DFT results

ordered CdS0.25Se0.5Te0.25 (R3m)
functional: r2SCAN
remark: without LO-TO splitting
maximum zone-center phonon frequency (no LO-TO splitting): 272 cm^-1

Ag-Zr-Zn compound Ag2Zr2Zn (I4/mmm)
functional: PET-MAD-S 1.6 (machine-learned potential)
remark: without LO-TO splitting
maximum zone-center phonon frequency (no LO-TO splitting): 190 cm^-1